DFT results

compound	symmetry	theory	remark	energy relative to the Cm order [meV/atom]
AlGaAs2	Pmc21	PBE	doubtful: it includes the strain energy of another functional's geometry	0.545